* SiH<sub>2</sub>* dissociation to SiH* + H* at the (111) surface of copper: optB88-vdW//rev-vdW-DF2 (remark: not checked against measurements) reaction energy at infinite separation of the adsorbed species -0.01 eV